Q: What does PET-MAD-S 1.6 (machine-learned potential) give for ZrTa2Ti3Sn3 (Amm2)?
A: The G_VRH is 44.77 GPa, the Hill-averaged Young's modulus is 119.9 GPa, the VRH Poisson's ratio is 0.339, the isotropic aggregate VP is 4.523 km s⁻¹, the S-wave velocity of the polycrystalline material is 2.233 km s⁻¹ and the ΘD (elastic) is 276.9 K.

Q: What does DFT (PBEsol) give for orthorhombic MgMn2SSe2 (Imm2) (remark: not the ground state)?
A: The G_VRH is 13.94 GPa, the Hill-averaged Young's modulus is 38.61 GPa, the maximum local spin moment is 4.350 μB, the VRH Poisson's ratio is 0.385, the isotropic aggregate VP is 4.452 km s⁻¹ and the S-wave velocity of the polycrystalline material is 1.928 km s⁻¹.